Calculated properties

[r2SCAN meta-GGA] rhombohedral Ag2InGaO4 [R-3m], 2/2 superlattice: formation energy per atom = -1.3 eV per atom
[PET-OMat-S (machine-learned potential)] tetragonal La4Cu3Zn [P4/mmm], 8 GPa: volume per atom = 22 Å³ per atom
[r2SCAN meta-GGA] cubic VCu3 [Pm-3m], same cell size and shape as VIr3: magnetic moment per atom = 0.9 μ_B/atom
[HSE06 hybrid DFT] tetragonal CaCoAlSi2 [I-4m2]: calculated E_gap = 0.0 eV